First-principles data

| compound | symmetry | case | method | remark | result |
|---|---|---|---|---|---|
| lanthanum copper fluoride (LaCu2F8) | I422 | neutral Xe interstitial defect, 33-atom cell | DFT-PBEsol | - | density of states within about 0.4 eV of the Fermi energy 0.295 states/eV per atom; spin polarization near the Fermi level 2.02 %; total spin moment per cell 2.672 μ_B; max. atomic spin moment ms 0.912 μ_B |
| Bi4P4TeS3 | Pm | - | BEEF-vdW | - | density of states within about 0.4 eV of the Fermi energy 0.116 states/eV per atom |
| A15 Nb3Au | - | Nb-site Sb, 8.33% Sb | r²SCAN+SOC | - | density of states within about 0.4 eV of the Fermi energy 0.916 states/eV per atom |
| palladium aluminum germanide (Pd7AlGe2) | I4/mmm | neutral Pd vacancy (11-fold site), 30-atom cell | OFR2 | - | density of states within about 0.4 eV of the Fermi energy 0.324 states/eV per atom |
| copper zinc oxide (Cu2ZnO4) | R3m | Zn-site Au (6-fold site), 1 in 4 | r²SCAN+SOC | - | density of states within about 0.4 eV of the Fermi energy 0.835 states/eV per atom |
| Zr3Ir2NiZn2Ga | Cm | Sc substituting for Zr (site 1 of 2), 1 in 9 | TPSS | - | density of states within about 0.4 eV of the Fermi energy 0.651 states/eV per atom |
| intermetallic Hf2GaAl3 | R-3m | neutral Al antisite on the Hf site, 24-atom cell | WC | - | density of states within about 0.4 eV of the Fermi energy 0.388 states/eV per atom |
| intermetallic AlGa | R-3m | under -1.5% of biaxial strain in the (0001) plane ({111} on the underlying cubic axes) | DFT-HSE06 | doubtful | density of states within about 0.4 eV of the Fermi energy 0.330 states/eV per atom |